Computed values

formula  theory  bulk modulus [GPa]
chalcopyrite BeGeAs$_{2}$  r2SCAN  77